Computed values

Within a collision-limit estimate on CCSD(T)//PBE0-D3(BJ), the gas-phase reaction GeCl(OH)3 → GeCl(OH)2 + OH (remark: not checked against measurements) is found to have a log10 of an upper bound on the high-pressure rate constant in s⁻¹ at 200 °C of -29.8, a log10 of an upper bound on the high-pressure rate constant in s⁻¹ at 300 °C of -21.4 and a log10 of an upper bound on the high-pressure rate constant in s⁻¹ at 400 °C of -15.5.
Within a collision-limit estimate on ωB97M(2)//PBE0-D3(BJ), the gas-phase reaction InCl2(OCH2CF3) → InCl2 + OCH2CF3 (remark: not checked against measurements) is found to have a log10 of an upper bound on the high-pressure rate constant in s⁻¹ at 200 °C of -14.8, a log10 of an upper bound on the high-pressure rate constant in s⁻¹ at 300 °C of -8.7 and a log10 of an upper bound on the high-pressure rate constant in s⁻¹ at 400 °C of -4.4.